Simulation summary

DFT-LDA gives a two-dimensional crystal of bismuth sulphide (biaxial strain ε$_∥$ = +2%) an electron affinity χ of 4.81 eV.

GGA-PBE gives a two-dimensional crystal of indium(II) selenide (biaxial strain ε$_∥$ = -0.75%) an electron affinity χ of 4.49 eV.